DFT results

SnPb3O4 (Pm, #6) by LDA → atomic volume 18 Å3/atom
NbTaNa2S6 (R3, #146) by optB88-vdW → formation energy from the elements -1.2 eV/atom